r2SCAN run on Al3Sc (space group Pm-3m), L12 structure, in shear on (111) along [11-2], other stresses relaxed finished: strain normal to the shear plane at 1.4% shear strain = 0.0 %, strain normal to the shear plane at 3.5% shear strain = 0.1 %, strain normal to the shear plane at 7% shear strain = 0.4 %, strain normal to the shear plane at 10.5% shear strain = 1.1 %, strain normal to the shear plane at 14% shear strain = 2.1 %, strain normal to the shear plane at 17.5% shear strain = 3.0 %
r2SCAN run on cobalt disilicide (CoSi2) (space group Fm-3m), fluorite structure, (111)[-1-12] shear, other stress components relaxed (remark: past the first instability in r2SCAN) finished: strain normal to the shear plane at 35% shear strain = -5.4 %, strain normal to the shear plane at 38.5% shear strain = -5.7 %, strain normal to the shear plane at 42% shear strain = -7.0 %
r2SCAN run on barium titanate (BaTiO3) (space group P4mm), tetragonal perovskite structure, in shear on (010) along [100], other stresses relaxed (remark: in r2SCAN the structure is unstable, or nearly so, even before it's strained; past the peak, where the crystal may have given way) finished: strain normal to the shear plane at 23.2% shear strain = 1.6 %
r2SCAN run on gallium nitride (GaN) (space group P63mc), ordered alloy formed by replacing 1 out of every 4 Ga atoms with Al, wurtzite, charge-neutral Ga3AlN4 cell, space group P3m1, Al occupying entire (0001) planes, (10-10)[-12-10] shear with all other stress components relaxed finished: strain normal to the shear plane at 1.4% shear strain = 0.0 %, strain normal to the shear plane at 3.5% shear strain = 0.1 %, strain normal to the shear plane at 7% shear strain = 0.4 %, strain normal to the shear plane at 10.5% shear strain = 0.8 %, strain normal to the shear plane at 14% shear strain = 1.3 %, strain normal to the shear plane at 17.5% shear strain = 1.9 %
r2SCAN run on germanium (Ge) (space group Fd-3m), ordered alloy formed by replacing 1 out of every 8 Ge atoms with Si, electrically neutral P-43m cell of Ge7Si, shear loading along [11-2] on (111), fully relaxed apart from the imposed shear finished: strain normal to the shear plane at 35% shear strain = -0.3 %
r2SCAN run on indium phosphide (InP) (space group F-43m), sheared along [100] on (001), cell otherwise free to relax finished: strain normal to the shear plane at 1.4% shear strain = 0.0 %, strain normal to the shear plane at 3.5% shear strain = 0.1 %, strain normal to the shear plane at 7% shear strain = 0.4 %, strain normal to the shear plane at 10.5% shear strain = 1.0 %, strain normal to the shear plane at 14% shear strain = 1.8 %, strain normal to the shear plane at 17.5% shear strain = 2.8 %
r2SCAN run on carbon (C) (space group Fd-3m), sheared along [110] on (001), cell otherwise free to relax (remark: past the first instability in r2SCAN) finished: strain normal to the shear plane at 21% shear strain = 3.6 %, strain normal to the shear plane at 21.5% shear strain = 3.8 %, strain normal to the shear plane at 21.9% shear strain = 4.0 %, strain normal to the shear plane at 22.3% shear strain = 4.1 %
r2SCAN run on aluminum nitride (AlN) (space group P63mc), ordered alloy formed by replacing 1 out of every 8 Al atoms with Be, hexagonal wurtzite, P3m1-symmetric Al7BeN8 cell with no net charge, shear deformation in the (10-10)[-12-10] system, otherwise stress-free finished: strain normal to the shear plane at 1.4% shear strain = 0.0 %, strain normal to the shear plane at 3.5% shear strain = -0.1 %, strain normal to the shear plane at 7% shear strain = -0.2 %, strain normal to the shear plane at 10.5% shear strain = -0.1 %, strain normal to the shear plane at 14% shear strain = 0.2 %, strain normal to the shear plane at 17.5% shear strain = 0.8 %